DFT results

Within r²SCAN, Ba4PtP [P2/m, no. 10] is found to have a theoretical VBM–CBM gap of 0.00 eV.
In8NAs7 [R3, no. 146] ([1-100]–[0001] shear strain: +4.5%) was studied in SCAN, where its theoretical VBM–CBM gap equals 0.00 eV.
CaMg5InGa [C2/c, no. 15] (lattice parameters set to CaMg5AlGa values) was studied in HSE06, where its theoretical VBM–CBM gap equals 0.00 eV.
CrSn2 [P6222, no. 180] (-0.75% (0001) biaxial strain) was studied in PBEsol+DMFT, where its theoretical VBM–CBM gap equals 0.00 eV.
Al3VC2P2 [P-3m1, no. 164] was studied in HSEsol, where its theoretical VBM–CBM gap equals 0.00 eV.
Within LDA, SbN9 [R-3, no. 148] (pressurized to 2 GPa) is found to have a theoretical VBM–CBM gap of 2.12 eV.
Within HSE06, SrCu2O2 [I41/amd, no. 141] ([110] axis strained uniaxially by +2.25%) is found to have a theoretical VBM–CBM gap of 3.17 eV. Experiment gives unstrained SrCu2O2 (tetragonal, I41/amd) a band gap of 3.3 eV (direct).
CsBe4As3 [P4/mmm, no. 123] (+3% strain along [001], no Poisson relaxation) was studied in HSE06, where its theoretical VBM–CBM gap equals 1.09 eV.